Calculated properties

Calculations on Ca2TeO5 [C2/c] with DFT-r2SCAN yield a vib. free energy (50 K) of 67 meV per atom, a vib. free energy (100 K) of 66 meV per atom, a vib. free energy (200 K) of 58 meV per atom, a vib. free energy (298 K) of 42 meV per atom, a vib. free energy (600 K) of -41 meV per atom and a vib. free energy (1000 K) of -208 meV per atom.